First-principles data

| Crystal | Space group | System | Functional | Remark | Result |
|---|---|---|---|---|---|
| reaction dmpd* → CH3C(CH)CHC(CH2)CH3* + H* on Ru(0001) | - | dmpd: 2,4-dimethylpentadienyl | rev-vdW-DF2 | not checked against measurements | surface reaction energy ΔE, each adsorbate in its own cell -0.44 eV |
| a-InGaZnO4 cooled at a rate of 270 × 10¹² K/s | - | O atom (neighbours Zn at 1.86 Å (which has 3 O), Ga at 1.88 Å (3 O), Zn at 1.93 Å (4 O); 2.49 Å from the defect) at an O vacancy (charge +1; the missing O was bonded to 1 Ga and 2 Zn; nearest metals Ga at 1.6 Å, Zn at 2.0 Å, Zn at 2.4 Å, Ga at 2.7 Å and Ga at 2.7 Å) | LAK on r2SCAN geometries | a learned potential made the glass; this form is never the stable one in HSE06 | s contribution to the local spin moment in the PAW sphere 0.009 electrons; atomic p spin population (PAW sphere) 0.065 electrons |
| W at the Σ11 (113)[1-10] symmetric tilt grain boundary in bcc Mo | - | substituting for Mo 2.8 Å from the boundary plane, one solute atom per 0.99 nm² | r2SCAN | this method missed its lab check | energy change on moving the solute from a substitutional site in bulk Mo to the segregation site 0.03 eV |
| SiO2-on-Si3N4 structure | - | Si atom (bonded to 3 N at 1.69 to 1.79 Å and 1 Si at 2.53 Å; 1.8 Å from the defect's centre; 6.7 Å into the amorphous Si3N4 from the interface) at an N vacancy (charge -1; 5.8 Å into the amorphous Si3N4 from the interface) in a stack | PBEsol ΔSCF on HSE06 geometries | atoms' shifts narrowly missed their lab check; one small model of the interface; the frozen core made Si's shifts 12% too large in test molecules | XPS binding-energy shift of Si 2p from the same atom's defect-free value -1.35 eV; initial-state Si 2p binding energy shift relative to the same atom in the defect-free structure -1.00 eV; final-state (screening) contribution to the Si 2p binding energy shift relative to the same atom in the defect-free structure -0.35 eV |
| α-quartz silica | P3221 | Cu in an interstitial position (Cu_i), charge 0, spin 1/2, about C2 symmetry, nucleus: Cu with 2 O at 2.15 to 2.16 Å and 1 Si at 2.33 Å, part of the defect and with the most spin | HSE06 | this charge is never the stable one | Voronoi spin population of the atom 0.354 electrons; atomic s spin population ρs (PAW sphere) 0.143 electrons; PAW-sphere p spin population of the atom 0.022 electrons; d-projected spin magnetization within the atom's PAW sphere -0.050 electrons |
| interstitial H in amorphous Ga2O3 | - | 180-atom sample no. 2, Fermi level at the conduction band minimum, against ½H2 | HSE06 | a learned potential made the glass; the activation energy is too high, to judge by measurements | E_form,min + E_mig (long-range), charge +1 1.18 eV |
| HfF4 (100) surface | - | reaction Hf(OCH3)2* + F* + Si(CH3)3(OCH3)(g) → Hf(OCH3)3* + SiF(CH3)3(g) at a top Hf atom (originally bonded to 6 F), periodic surface cell, 1.52 nm² in area | r2SCAN+rVV10 | not checked against measurements; a state may be metastable | ligand uptake energy (negative = exothermic) -0.13 eV |
| a-Al2O3 slab with 7.2 surface OH per nm² | - | Mo(CO)6 adsorbed on a full inhibitor layer of butylphosphonic acid (bound by BuPO3H2 + OH* → PC4H10O3* + H2O; 5.4 per nm²), 1.11 nm² of surface per supercell | transition-state theory on optB88-vdW//r2SCAN+rVV10 | not checked against measurements; one patch of a glass that a learned potential made; the reference layer relaxed to a lower form; the slab has a lower form; with estimated vibrations | molecular desorption activation energy from the local Arrhenius slope at 250 °C 0.53 eV; base-10 logarithm of the rate constant for desorption of the intact molecule in s⁻¹ at 150 °C 10.1; base-10 logarithm of the rate constant for desorption of the intact molecule in s⁻¹ at 250 °C 11.3; base-10 logarithm of the rate constant for desorption of the intact molecule in s⁻¹ at 350 °C 12.1 |
| In-Ga-Zn oxide (amorphous, 1:3:2 metal atomic ratio) | - | Ga atom (bonded to 4 O; 3.44 Å from the defect) at an O vacancy (charge 0; the missing O was bonded to 1 In, 1 Ga and 2 Zn; nearest metals Ga at 1.5 Å, Zn at 1.5 Å, Zn at 2.3 Å, In at 2.7 Å and Ga at 3.4 Å) | r2SCAN | not checked against measurements; a learned potential made the glass; with the core hole its sign may differ | initial-state Ga 1s core-level binding energy shift relative to the Ga average in the defect-free film 0.32 eV; initial-state Ga 1s core-level binding energy shift relative to the same atom in the defect-free structure 0.04 eV |
| gaseous As(CF3)2 | - | name: bis(trifluoromethyl)arsenic | binary-encounter-Bethe (BEB) theory on Hartree-Fock orbitals with an ωB97M-V threshold | not checked against measurements | σ_max (total electron-impact ionization) 11.0 Å²; incident electron energy at maximum ionization cross section 111 eV |
| F-covered amorphous HfO2 (6.7 F atoms/nm²) | - | reaction Hf* + 4 F* + 4 Zn(C2H5)2(g) → Hf vacancy + Hf(C2H5)4(g) + 4 ZnF(C2H5)(g) at a top Hf atom (originally bonded to 5 F and 1 O), periodic surface cell, 1.19 nm² in area | HSE06-D3(BJ)//r2SCAN+rVV10 | r2SCAN+rVV10 missed its lab check on which materials etch; one patch of a glass that a learned potential made; the surface is metastable, as it has a lower form | overall reaction energy per atom removed 8.79 eV |
| pair of neutral Ti and Ni atoms in vacuum | - | lowest state found, impact parameter b = 0, vs. Ecm | scalar-relativistic CCSD(T) | not checked against measurements | classical turning point at 1 eV 1.549 angstrom; classical turning point at 3 eV 1.469 angstrom; classical turning point at 10 eV 1.307 angstrom; classical turning point at 30 eV 1.130 angstrom; classical turning point at 100 eV 0.906 angstrom; classical turning point at 300 eV 0.699 angstrom |
| the gas-phase dissociative ionization e⁻ + WSF3 → WF3⁺ + S + 2 e⁻ | - | - | B2GP-PLYP-D3(BJ)//ωB97X-D3(BJ) | not checked against measurements; a ground state's spin is unsure | minimum energy thermochemically required for the reaction at 0 K 13.55 eV |
| the gas-phase dissociative ionization e⁻ + MnBr → Mn + Br⁺ + 2 e⁻ | - | - | r2SCAN-D4//ωB97X-D3(BJ) | not checked against measurements; includes a large, rough spin-orbit shift | minimum energy thermochemically required for the reaction at 0 K 15.34 eV |
| HF2⁻-induced splitting of Al(OH)2(H2O)-NHAl(OH)2(H2O) (AlN model cluster) at its Al–N bond under aqueous conditions | - | 3 extra explicit H2O, [etchant] = 1 M, incoming ligand coordinates to the metal first | ωB97M-V/C-PCM//B3LYP-D4 | this method missed its lab check; includes the metal's uptake of water; the metal may hold too few waters; forms with a further bridge, which can be much lower, were left out | Gibbs free energy change from the separated reactants to the product complex at 25 °C -110.0 kJ mol⁻¹ |
| surface dissociation step Al(C2H5)F* + * → Al(C2H5)* + F* on Al/Ni-terminated NiAl(110) | - | - | harmonic transition-state theory on optB88-vdW//rev-vdW-DF2 | the same calculation in rev-vdW-DF2 missed its lab check on barriers | log10(k1/s⁻¹), forward step, T = 200 °C 5.3; log10(k1/s⁻¹), forward step, T = 300 °C 6.8; log10(k1/s⁻¹), forward step, T = 400 °C 7.9; log10 of the reverse rate constant in s⁻¹ at 300 °C, per site at unit coverages 13.1 |
| Ti2AlN | P63/mmc | H in an interstitial position (H_i), another low-energy site, H coordinated by 3 Ti, 3 Al and 1 N, 2.03 Å from the nearest ideal Ti lattice site | r2SCAN+rVV10 on rescaled r2SCAN geometries | not checked against measurements | E − E_ref (no ZPE, ref. = most stable site in r2SCAN, with H adjacent to 1 Al + 3 Ti) 0.02 eV |
| bare Al(111) | - | etch step XeF2(g) → F (on 1 Al) + XeF (on 1 Al) (XeF2 breaking its Xe-F bond), 1.10 nm² cell | rev-vdW-DF2//r2SCAN+rVV10 | not checked against measurements | ΔE_rxn (separated reactants → product) -3.18 eV |
| VAl3 | I4/mmm | (101) surface, outer planes as cut: Al/Al/V/Al at depths of 0.0/0.9/1.7/2.6 Å, axes: 3.8 × 3.8 × 8.3 Å | RPBE//rev-vdW-DF2 | not checked against measurements | electron work function 3.72 eV |
| HfSi (hafnium monosilicide) | Pnma | (100) face, outer planes as cut: Si/Si/Hf/Hf at depths of 0.0/0.6/1.5/2.5 Å, axes: 6.9 × 3.8 × 5.2 Å | r2SCAN+rVV10//rev-vdW-DF2 | not checked against measurements | electron work function 5.05 eV |
| dimerized Si(100)-(2×1) slab bearing one OH per dimer along one side of the row and one H per dimer along the other | - | inhibitor layer of (dimethylamino)trimethylsilane (bound by SiMe3(NMe2) + H* → SiC3H9* + C2H7N), 1.18 nm² of surface per supercell | ωB97M-V//r2SCAN+rVV10 | r2SCAN+rVV10 missed its lab check on layers' densities and losses | ΔE per molecule added, θ = 0 → 0.8 nm⁻² -0.99 eV; ΔE per molecule added, θ = 0.8 → 1.7 nm⁻² -1.07 eV; ΔE per molecule added, θ = 1.7 → 2.5 nm⁻² -0.91 eV; ΔE per molecule added, θ = 2.5 → 3.4 nm⁻² -1.00 eV |
| an isolated pair of neutral Ga and Kr atoms | - | lowest electronic state found, relative to the separate atoms | scalar-relativistic r2SCAN | not checked against measurements | two-body interaction energy at 2 Å separation 3.171 eV; two-body interaction energy at 2.2 Å separation 1.589 eV; two-body interaction energy at 2.4 Å separation 0.780 eV; two-body interaction energy at 2.6 Å separation 0.364 eV; two-body interaction energy at 2.8 Å separation 0.153 eV; two-body interaction energy at 3 Å separation 0.050 eV |
| reaction CHCHCH* + O* → CHCHC* + OH* on the Rh(211) surface | - | - | optB88-vdW//rev-vdW-DF2 | not checked against measurements | surface reaction energy ΔE, each adsorbate in its own cell -0.60 eV |
| hexagonal boron nitride | - | H–C defect pair (H_i–C_B), at the measured lattice, charge 0, C3v symmetry, atom: the defect's H, with 1 C as neighbours | r2SCAN | - | Einstein frequency along the stiffest axis (all other atoms fixed) 2997 cm⁻¹; single-atom vibrational frequency along the axis of intermediate stiffness with all other atoms frozen 1346 cm⁻¹; Einstein wavenumber along the softest principal axis (all other atoms fixed) 1343 cm⁻¹ |
| the gas-phase reaction AlH2F → AlH + HF | - | - | ωB97M-V//PBE0-D3(BJ) | not checked against measurements | 298 K reaction enthalpy 294.7 kJ mol⁻¹; G(products) − G(reactants) at 298 K and 1 bar 259 kJ mol⁻¹; G(products) − G(reactants) at 500 K and 1 bar 234 kJ mol⁻¹; G(products) − G(reactants) at 700 K and 1 bar 210 kJ mol⁻¹ |
| second transition state in the aqueous cleavage of the Si-N bond of SiH-NH at a corner of the cage Si4(NH)6, whose other corners bear H (a cluster model of silicon nitride) by water | - | 3 further explicit waters, in pure water, associative path; at this point: Si-N breaks | ωB97M-V/SMD//B3LYP-D4 | - | WBI(Si–N_leaving) 0.41; intrinsic atomic orbital partial charge on the central silicon atom 1.49 e; IAO charge on the leaving N -0.94 e |
| amorphous Ga-Zn-O with Ga:Zn = 1:5 | - | Zn atom (bonded to 3 O at 1.83 to 2.06 Å), pristine, quenched model 1 | HSE06 on r2SCAN geometries | such values missed their lab check; a learned potential made the glass; the sign means little, as η is near 1 | ⁶⁷Zn quadrupole coupling constant (C_Q) 46.2 MHz |
| the gas-phase reaction HfCp2Cl2 + SiH3OH → Hf(OSiH3)CpCl2 + CpH | - | second reactant: a molecular model of a lone silanol, in its smallest model; surface modeled: silica | PBE0-D3(BJ)//ωB97X-D3(BJ) | not checked against measurements; part of the path wasn't followed, so the barrier may be higher | 298 K activation enthalpy for the singlet channel measured from the separated-reactant asymptote 51.3 kJ mol⁻¹ |
| N2O adsorbed on hydroxylated wurtzite ZnO(0001), with 5.6 bridging OH per nm² | - | coverage 0.92 per nm², intact | rev-vdW-DF2//r2SCAN+rVV10 | not checked against measurements; the slab has an unscreened polarization field | adsorption energy (negative if bound) -0.19 eV |
| clean Cu(111) | - | one impact of a neutral 5 eV H atom, incidence along the surface normal, impact parameters of 0.71 Å and 1.90 Å with respect to two first-layer Cu atoms, surface temperature 0 K, depth counted downward from the top host atom | r2SCAN molecular dynamics | the total energy wasn't well conserved; one trajectory, not a mean; leaves out the loss to the electrons, which may be larger | slab KE at t = 0.3 fs 0.00 eV; slab KE at t = 2.2 fs 0.00 eV; slab KE at t = 4 fs 0.00 eV; slab KE at t = 5.8 fs 0.00 eV; slab KE at t = 6.7 fs 0.03 eV; slab KE at t = 8 fs 0.12 eV |
| gaseous VI3 | - | name: vanadium triiodide | PBE0-D3(BJ)//ωB97X-D3(BJ) | the singlet is spin-contaminated, so the true gap is probably about twice this | E(singlet) − E(triplet) 0.44 eV |
| gas-phase dissociative electron attachment e⁻ + iPr → C3H6 + H⁻ | - | parent molecule: isopropyl radical | B2GP-PLYP-D3(BJ)//ωB97X-D3(BJ) | not checked against measurements | minimum energy thermochemically required for the reaction at 0 K 1.01 eV |